Sr2Ag3GaAl4 (space group P-4m2, no. 115), substitutional Zr impurity at the Sr site, 12.5% Zr-doped / r2SCAN / unit-cell edge length a: 4.391 Å / lattice constant c: 11.01 Å / average distance from the impurity site to the 16 nearest atoms: 3.358 Å / ΔV_atom/V_atom: -2.364 %
ZnHgBa4Cu2O8 (space group I4/mmm, no. 139) / MACE-MPA-0 (machine-learned potential) / average volume per atom: 18 Å^3/atom
cobalt aluminide (CoAl) (space group P3m1, no. 156) / r²SCAN+rVV10 / density of states N(E) averaged over approximately EF ± 0.2 eV: 0.534 states/eV per atom / spin polarization ratio near the Fermi energy: -40.43 % / largest local magnetic moment (spin contribution): 1.777 μ_B
Zn7S4Te3 (space group R3m, no. 160) / r²SCANh / calculated maximum gap around the Fermi energy: 1.216 eV / calculated ε(lowest unoccupied) − ε(highest occupied): 1.216 eV
NbTi2SnS8 (space group C2, no. 5), nanosheet, 3-layer stack / r²SCAN+D3(BJ) / cleaving energy: 0.4 J/m2
InGa2Al3P6 (space group P-4m2, no. 115), neutral Ga self-interstitial, supercell of 24 atoms / DD-RSH-CAM (remark: doubtful) / M_tot per cell: 0.000 μ_B / largest local magnetic moment (spin contribution): 0.000 μ_B
Ga2BN2P(1 0 0) surface (space group Imm2, no. 44), 6.4 Å thick / r²SCAN+rVV10 / E_vac − E_VBM: 5.6 eV
GaAlBP3 (space group P3m1), neutral B-on-Ga antisite, 54-atom cell, from the pure elements / HSE06 / E_f: 0.4 eV
RbLiZnO2 (space group C2/m), (100) surface, 14.3 Å film / r²SCAN+D4 / surface energy γ: 0.7 J/m2
Mg3GaSn4 (space group Pmmm, no. 47), substitutional Zn impurity at the Ga site, 1 in every 4 substituted / PBEsol (remark: doubtful) / density of states N(E) averaged over approximately EF ± 0.4 eV: 0.391 states/eV per atom
Heusler TiCu2Al, substitutional Ru impurity at the Ti site, 1 in every 8 substituted / LDA / density of states N(E) averaged over approximately EF ± 0.4 eV: 0.541 states/eV per atom
Cs2PbF2Cl2 (space group I4/mmm, no. 139) / LDA / hole effective mass (harmonic mean over directions): 0.674 m₀